[r2SCAN+rVV10] polar orthorhombic (Pca21) ZrO2 with N on 3.12% of the anion sites and compensating vacancies on 1.56% of the O sites, (111) film at +2% biaxial strain, Zr32O61N2 cell: effective coordination number of Zr = 6.5, mean bond length of Zr = 2.155 Å, effective coordination number of O = 3.3, mean bond length of O = 2.155 Å, effective coordination number of N = 3.7, mean bond length of N = 2.151 Å
[r2SCAN+rVV10//rev-vdW-DF2] elementary step CH3NH* → CH3N* + H* at the Hf/N-terminated (100) surface of HfN (remark: not checked against measurements; the program warned about an electronic state): reaction energy (each species adsorbed separately) = 0.25 eV
[TASK on r2SCAN geometries] β-Ga2O3 (C2/m) with 4.17% B occupancy of the Ga sublattice (N_B = 1.6×10²¹ cm⁻³), periodic array of neutral dopants, site beside 4 O, at the undoped r2SCAN lattice, site symmetry m, no spin-orbit coupling (remark: not checked against measurements; another form is close in energy, and other methods may prefer it): dopant scattering potential for electrons (rms matrix element times cell volume, between states 0.67 Å⁻¹ apart and 1.21 eV from the band edge) = 72 eV Å³
[PBE0-D3(BJ)/SMD//B3LYP-D4] the aqueous cleavage of the Ge-O bond of Ge(OH)3-OGe(OH)3 (a cluster model of GeO2) by HBr, 3 further explicit waters, etchant at 1 mol/L, its parts already together, associative path (remark: this method missed its lab check): Gibbs energy barrier at 25 °C (largest rise from the reactants or any minimum reached first) = 45.1 kJ/mol, log10 of the Eyring rate per bond in s⁻¹ (25 °C, 1 mol/L of preassociated etchant) = 4.9
[r2SCAN] N dopant at the O site of amorphous In-Zn-O with cation ratio In:Zn = 1:5, at an O site originally bonded to Zn at 1.96 Å, Zn at 1.99 Å, Zn at 2.01 Å, Zn at 2.09 Å (remark: a learned potential made the glass; not checked against measurements, and a related check on crystals missed; the RPA puts such levels lower in energy; one site in one model): transition level below conduction band (+1/-1) = 0.32 eV
[r2SCAN] amorphous In-Ga-Zn oxide (In:Ga:Zn = 1:2:1), O atom (bonded to 1 In, 1 Ga and 1 Zn; to 2 Ga and 1 Zn without the defect; 2.63 Å from the defect) at interstitial H (charge -1; as H on metal; nearest metals Zn at 1.7 Å, Ga at 1.9 Å, Zn at 2.6 Å, Ga at 2.9 Å and In at 3.0 Å) (remark: such values missed their lab check; a learned potential made the glass; usually not the lowest form at this charge; includes a lasting rearrangement of the glass): quadrupole coupling C_Q of ¹⁷O = -3.99 MHz, field-gradient asymmetry η = 0.86
[r2SCAN with HSE06 band edges] zincblende GaP, Mg atom occupying a Ga lattice site (Mg_Ga), with the pure elements as reservoirs (remark: not checked against measurements): formation energy with Fermi level in mid gap = 0.07 eV, most stable charge with Fermi level in mid gap = -1 e
[PBEsol] m-phase HfO2 (P21/c) containing calcium at 3.12% and niobium at 6.25% of all cations, stress-free, one quasi-random Hf29Nb2CaO64 cell (remark: not checked against measurements): shortest edge of the pseudocubic cell = 5.097 Å, middle edge of the pseudocubic cell = 5.175 Å, longest edge of the pseudocubic cell = 5.272 Å
[transition-state theory on ωB97M-V//r2SCAN+rVV10] hydroxylated m-ZrO2(-111) with 4.5 × 10¹⁴ bridging OH/cm², tetrakis(dimethylamido)hafnium adsorbed on a full inhibitor layer of trimethoxy(propyl)silane (bound by Si(nPr)(OMe)3 + H* → SiC5H13O2* + CH4O; 2.3 per nm²), 1.33 nm² cell (remark: not checked against measurements; with estimated vibrations): log10 of the rate constant of molecular desorption in s⁻¹ (150 °C) = 11.6, log10 of the rate constant of molecular desorption in s⁻¹ (250 °C) = 13.0
[harmonic transition-state theory on RPBE//rev-vdW-DF2] CH2CHCHC(a) → CHCHCHC(a) + H(a) on the Rh(211) facet: log10 of the forward rate constant in s⁻¹ (200 °C) = 5.9, log10 of the forward rate constant in s⁻¹ (300 °C) = 7.1, log10 of the forward rate constant in s⁻¹ (400 °C) = 8.0, log10 of the backward rate constant in s⁻¹ (300 °C, per site at unit coverages) = 7.4
[r2SCAN ΔSCF on r2SCAN+rVV10 geometries] bare a-Al2O3, Cl atom (bonded to Al of the surface; one of 2 alike) of reacted SiCl4 (split into Cl2Si (on O) and 2 × Cl (on Al)), coverage 0.90 per nm² (remark: not checked against measurements; one small patch, and a learned potential made the glass; other products may be lower): core-level Cl 2p3/2 binding-energy shift (relative to Cl bonded to Si in gaseous SiCl4) = -2.26 eV, initial-state part of the Cl 2p3/2 shift (relative to Cl bonded to Si in gaseous SiCl4) = -1.23 eV, final-state (screening) part of the Cl 2p3/2 shift (relative to Cl bonded to Si in gaseous SiCl4) = -1.03 eV
[r2SCAN with semicore states] amorphous In-Ga-Zn oxide (In:Ga:Zn = 4:2:3), In atom (bonded to 5 O at 2.04 to 2.20 Å), defect-free, quenched sample 1 (remark: such values missed their lab check, which had only other elements; a learned potential made the glass): quadrupole coupling C_Q of ¹¹⁵In = -133 MHz
[PBE0-D3(BJ)//ωB97X-D3(BJ)] gas-phase reaction Hf(CH3)2Cp2 + Si(OH)(OSiH3)3 → Hf(OSi(OSiH3)3)(CH3)2Cp + CpH, second reactant: a molecular model of a lone silanol; surface modeled: silica (remark: not checked against measurements): reaction enthalpy at 298 K = -16.1 kJ/mol
[HSE06] B3 AlAs, W interstitial (W_i) (remark: a lower state may be missing; spin-orbit coupling matters here, and is left out; less sure for a partly filled d or f shell; a charge may not be stable; this method missed its lab check): transition level above valence band (+3/+2) = 0.03 eV, transition level below conduction band (+3/+2) = 2.06 eV
[HSE06 on r2SCAN geometries] non-crystalline InGaZnO4 formed by cooling at 3 kelvin per picosecond, Zn atom (bonded to 4 O; 3.69 Å from the defect) at an O vacancy holding one H (charge +1; as H on metal; the missing O was bonded to 3 In and 1 Zn; nearest metals In at 2.1 Å, In at 2.1 Å, In at 2.5 Å, Zn at 2.7 Å and Ga at 3.1 Å) (remark: such values missed their lab check; a learned potential made the glass): quadrupole coupling C_Q of ⁶⁷Zn = 18.7 MHz
[HSE06-D3(BJ)//r2SCAN+rVV10 with a ωB97M-V cluster correction] Si(111) with a full layer of H, one on each top Si atom, etch step (*Si)SiF3 → *SiF + SiF2(g) (SiF2 leaving; once the site has reacted with 2 HF), 1.15 nm² cell (remark: not checked against measurements): reaction energy (to the adsorbed products, before desorption) = 1.41 eV
[HSE06 ΔSCF on r2SCAN geometries] amorphous In-Ga-Zn-O (In:Ga:Zn = 2:1:2), O atom (neighbours Zn at 1.97 Å (which has 4 O), In at 2.13 Å (6 O), Zn at 2.13 Å (4 O), In at 2.15 Å (5 O); 2.89 Å from the defect) at an O vacancy (charge +2; the missing O was bonded to 2 Ga and 1 Zn; nearest metals Zn at 2.1 Å, Ga at 2.3 Å, Ga at 2.8 Å, Zn at 3.1 Å and In at 3.1 Å) (remark: not checked against measurements; a learned potential made the glass; without the cell's charged background, about 0.2 eV higher per unit of positive charge): core-level O 1s binding-energy shift (relative to its element's mean in the defect-free film) = -0.39 eV
[HSE06] Sn on Zn's site with added H near the interface of amorphous Al2O3 on amorphous InGaZn4O7, 2.3 Å into the amorphous InGaZn4O7 from interface 1 (remark: one site in one model; a metastable level; the glass itself may hold the carrier; this method missed its lab check): transition level above valence band of amorphous InGaZn4O7 (+2/+1) = 2.17 eV
[RPBE on rescaled r2SCAN geometries] Ti2N (space group P42/mnm), interstitial O, under 1 bar of O2, if no compound forms (remark: not checked against measurements; beyond the dilute limit, so only a formal value): log10 of the solubility in O atoms per host atom (100 °C) = 41.9, log10 of the solubility in O atoms per host atom (400 °C) = 21.1, log10 of the solubility in O atoms per host atom (800 °C) = 11.5
[DD-r2SCAN] beta-Ga2O3, Zn atom occupying a Ga lattice site (Zn_Ga), in its lowest form at each charge (remark: the supercell may bias an open shell's anisotropy; not checked against measurements): slope of the formation energy with tensile biaxial strain in the (001) plane (charge +1, Fermi level at the valence band top) = -139 meV/%, slope of the formation energy with tensile strain under uniaxial stress along [100] (charge +1, Fermi level at the valence band top) = -81 meV/%
[RPBE-D3//r2SCAN+rVV10] HfCl4* on bixbyite In2O3(111) fluorinated to 10.1 F per nm², coverage 0.56 per nm², intact (remark: not checked against measurements; one of several forms of this termination; a bond of the surface opens): adsorption energy (negative if bound) = -1.35 eV
[transition-state theory on rev-vdW-DF2//r2SCAN+rVV10] a-SiO2 (4.1 OH/nm²), reaction Ru(tmm)(CO)3 → Ru(tmm)(CO)2* + CO (Ru(tmm)(CO)3 = tricarbonyl(trimethylenemethane)ruthenium) at a full inhibitor layer of trimethoxy(propyl)silane (bound by Si(nPr)(OMe)3 + H* → SiC5H13O2* + CH4O; 2.8 per nm²), less one molecule per cell,, 1.45 nm² cell, gas at 10 Pa (remark: not checked against measurements; an unconfirmed saddle; one patch of a glass that a learned potential made; the slab has a lower form; with estimated vibrations): Arrhenius activation energy of the reaction from the adsorbed state (250 °C) = 1.93 eV, log10 of the rate constant of the reaction from the adsorbed state in s⁻¹ (250 °C) = -6.6, log10 of the reverse rate constant in s⁻¹ (250 °C) = 8.9, log10 of the reaction probability per collision (250 °C) = -17.9
[r2SCAN+rVV10] bare Ru(0001), reaction MoO2Cl* → MoO2* + Cl* (further dissociation; following MoO2Cl2 → MoO2Cl* + Cl*; the grafted Mo is bonded to three Ru of the surface), 1.01 nm² cell: Mo-Cl distance at the transition state (a bond that the reaction breaks) = 3.14 Å, lower bound on the transition state's imaginary frequency = 96 cm-1
[RPBE//rev-vdW-DF2] MoO2I2 adsorbed on Mo(110) precovered with 23.2 B per nm², 1.12 nm² cell (remark: the same calculation in rev-vdW-DF2 missed its lab check on clean surfaces): adsorption energy (negative if bound) = -0.44 eV
[ωB97M-V//ωB97X-D3(BJ)] gaseous Ir(allyl)(CO), name: (allyl)(carbonyl)iridium (remark: not checked against measurements): vertical ionization energy = 7.49 eV, adiabatic ionization energy = 7.28 eV, vertical electron affinity = 0.94 eV, adiabatic electron affinity = 1.15 eV, anion vertical detachment energy = 1.30 eV
[HSE06 on r2SCAN+rVV10 geometries] Be-substituted, oxygen-deficient TiO2 (α-PbO2 type, 1 Ti replaced and 1 O removed per 16 f.u.), lowest arrangement found, stress-free (remark: the same calculation in r2SCAN+rVV10 missed its lab check; the rutile cell is partly reconstructed; the rutile cell can't hold a distortion that may lower it; the α-PbO2-type cell is partly reconstructed; these methods wrongly put other TiO2 phases below rutile; the α-PbO2-type cell's phonons weren't tested): energy relative to the rutile phase = 31.7 meV per formula unit
[CCSD(T)//ωB97X-D3(BJ)] gas-phase dissociative electron attachment e⁻ + BCl(OMe) → BCl + OCH3⁻ (remark: not checked against measurements): thermochemical threshold energy at 0 K = 2.48 eV
[B2GP-PLYP-D3(BJ)//ωB97X-D3(BJ)] the gas-phase dissociative electron attachment e⁻ + Rh(dmae)2 → Rh(dmae)⁻ + dmae, dmae: 2-dimethylaminoethoxo (remark: not checked against measurements; a ground state's spin is unsure): thermochemical threshold energy at 0 K = 4.66 eV
[r2SCAN + Boltzmann transport with a constant mean free path] W5Si3 (space group No. 140), r2SCAN structure (remark: this method missed its lab check): apparent carrier density from the size of the mean Hall coefficient at 295 K = 1.86 ×10²² cm⁻³, Hall mobility at 295 K per nm of mean free path = 2.13 cm²/(V s)
[LDA] polar Pca2₁ ZrO2 containing Al on 6.25% of cation sites together with compensating O-site vacancies on 1.56% of O sites, (111) film at +2% biaxial strain, one quasi-random Zr30Al2O63 cell (remark: not checked against measurements; the polar phase is strongly distorted): theoretical band gap (counting any defect levels) = 3.5 eV
[r2SCAN-D4//ωB97X-D3(BJ)] gas-phase dissociation NiCp(OH) → NiCp + OH (remark: not checked against measurements): bond dissociation energy at 0 K = 4.34 eV
[r2SCAN + a wind-force scattering model] Cu (space group No. 225), Hf solute–vacancy exchange jump into a neighboring Cu site, 2.53 Å jump with fractional vector 0, 0.5, 0.5 (remark: this method missed its lab check; may depend on the cell's size): electron-wind coefficient K, the wind's effective charge times the resistivity (negative if pushed along the electron flow) (current along the jump) = -199 μΩ cm